Simulation summary

* Nb3N2 in R-3m: SevenNet-l3i5 (machine-learned potential) lowest optical phonon at the zone centre (negative if imaginary) -38.02 cm⁻¹
* pyrite-type CdS2 in Pa-3, +1% uniaxial strain along [111]: PBEsol lowest optical phonon at the zone centre (negative if imaginary) 51.90 cm⁻¹, mean electronic relative permittivity 8.049, long-wavelength refractive index (mean over directions) 2.837
* wurtzite ClLi: PBEsol lowest optical phonon at the zone centre (negative if imaginary) 72.37 cm⁻¹, mean electronic relative permittivity 2.540, long-wavelength refractive index (mean over directions) 1.594, birefringence (extraordinary less ordinary index) 0.009; vs experiment: ClLi (Fm-3m): refractive index 1.662 (at 589 nm, 298 K); ClLi (NaCl type, Fm-3m): electronic permittivity 2.7 (infrared reflectivity oscillator fit)
* CuPt-ordered In0.5Ga0.5P in R3m, no. 160, 4.5 GPa: PET-OMat-S+D3(BJ) (machine-learned potential) lowest optical phonon at the zone centre (negative if imaginary) 41.62 cm⁻¹
* barium zirconium iridium silicide (BaZrIr6Si4) in P6/mmm, no. 191: PET-OMat-S (machine-learned potential) lowest optical phonon at the zone centre (negative if imaginary) -87.65 cm⁻¹
* cesium rubidium hafnium fluoride (CsRbHfF6) in P3m1, no. 156: PET-MAD-S 1.6 (machine-learned potential) lowest optical phonon at the zone centre (negative if imaginary) 50.95 cm⁻¹
* manganese vanadium phosphide (MnVP2) in P-3m1, no. 164: PET-OMat-S (machine-learned potential) lowest optical phonon at the zone centre (negative if imaginary) 224.5 cm⁻¹
* MoSSe, sheet, +2.4% in-plane biaxial strain: PBEsol lowest optical phonon at the zone centre (negative if imaginary) 116.7 cm⁻¹